r²SCAN ΔSCF on r²SCAN+rVV10 geometries predicts that a surface Si atom (bonded to 4 Ni, and to Cl and Nb of the adsorbate; 0.2 Å above the adsorbate-free surface's top heavy atom) beside reacted NbCl5 (split into Cl3Nb (on Ni and Si), Cl (on Si) and Cl (on Ni and Si)) on bare NiSi(010), in the setting Pnma, whose b is the shortest axis (coverage 0.89 per nm²) (remark: its lab check passed, but had no case like this; the thin slab distorts; the surface is metastable, as it has a lower form; other products may be lower) has a BE(Si 2p3/2) relative to the Fermi edge with single-line experimental calibration of 99.50 eV, a binding energy offset of the silicon 2p3/2 photoemission peak from the substrate's own peak of -0.06 eV, an initial-state Si 2p3/2 chemical shift referenced to the substrate signal of -0.03 eV and a core-hole screening contribution to the Si 2p3/2 BE shift relative to the substrate signal of -0.03 eV.
PBEsol ΔSCF on r²SCAN+rVV10 geometries predicts that a surface Si atom (bonded to 3 N; 0.1 Å below the adsorbate-free surface's top heavy atom; one of 2 alike) beside reacted WF6 (split into F4W (on N) and 2 × F (on Si)) on bare β-Si3N4(10-10) (coverage 0.76 per nm²) (remark: its lab check passed, but had no case like this; other products may be lower) has a Si 2p3/2 core-level binding energy (CLBE, from the surface's pre-adsorption vacuum level, aligned to one measured peak) of 108.27 eV and a binding energy offset of the silicon 2p3/2 photoemission peak from the substrate's own peak of 0.99 eV.